DFT results

ZrSe2 in P63/mmc by r2SCAN+D3(BJ) → relative energy vs. the P42/nmc polymorph -105.0 meV atom⁻¹
monoclinic ZrS$_2$ in #14 by GFN1-xTB (tight binding) → relative energy vs. the P42/nmc polymorph -50.01 meV atom⁻¹